With GGA-PBEsol, we obtain for Na5Ca2LaN2 (space group R-3m, No. 166) a ρ(300 K) for 8 nm × 8 nm wire of 17.6 uOhm cm.